Computed values

the gallium tantalum chloride GaTaCl6 (space group R-3) was studied in HSE06, where its calculated band gap equals 2.47 eV.

Within HSE06, Rb3Li2UCl9 (space group P-3m1) is found to have a calculated band gap of 3.19 eV.

Within HSE06, CrPaF6 (space group I4/mmm) is found to have a calculated band gap of 3.39 eV.

the nickel cobalt selenide Ni3CoSe8 (space group C2/m) was studied in r2SCAN+rVV10, where its calculated band gap equals 0.00 eV.

Within r2SCAN, the V-Ni-Rh compound V2NiRh5 (space group I4/mmm) is found to have a calculated band gap of 0.00 eV.

Within r2SCAN, the Zr-Nb-Tc compound ZrNbTc2 (space group P4/mmm) is found to have a calculated band gap of 0.00 eV.

Within HSE06, LiNd2IrO6 (space group P21/c) (remark: 4f levels left out) is found to have a calculated band gap of 1.55 eV.

Within HSE06, Bi2CoAlO6 (space group R3) is found to have a calculated band gap of 3.12 eV.

C14H40Si6 (space group P-1) was studied in HSE06, where its calculated band gap equals 6.06 eV.

KTc(SO4)2 (space group R-3) was studied in HSE06, where its calculated band gap equals 2.38 eV.

Ba2SI2 (space group R-3m) was studied in HSE06, where its calculated band gap equals 3.61 eV.

AuSb2S2 (space group P2_1/m) was studied in HSE06, where its calculated band gap equals 0.00 eV.

Fr2PbCl6 (space group Fm-3m) was studied in HSE06, where its calculated band gap equals 2.52 eV.

Within r2SCAN+rVV10, beta-FeSe (space group P4/nmm) is found to have a calculated band gap of 0.62 eV.

Within HSE06, Rb3TlCl6 (space group P21/c) is found to have a calculated band gap of 3.57 eV.

V3MoGa2C2 (space group P3m1) was studied in r2SCAN, where its calculated band gap equals 0.00 eV.